Calculated properties

Within DFT (r2SCAN), Mg8Ru (I4/mmm) is found to have a r2SCAN resistivity of a square wire of width 8 nm at 300 K, including any spin-orbit correction of 21.7 μΩ-cm, an electron transport relaxation time τtr at 300 K (Drude model, r2SCAN, incl. any SOC correction) of 21.1 fs, a ρph(77 K) from Ziman's formula (r2SCAN, with any SOC correction) of 2.33 μΩ-cm, a plasma energy ħω_p calculated with r2SCAN, including any SOC shift of 4.06 eV, a r2SCAN phonon-limited temperature coefficient of resistivity α at 300 K with any correction for spin-orbit coupling of 0.365 % per K and a ratio of the resistivity along the least conductive direction to that along the most conductive of 1.43.

Within DFT (r2SCAN), SrMgAg2 (Pna21) (spin-orbit: if heavy) is found to have a r2SCAN resistivity of a square wire of width 8 nm at 300 K, including any spin-orbit correction of 35.9 μΩ-cm.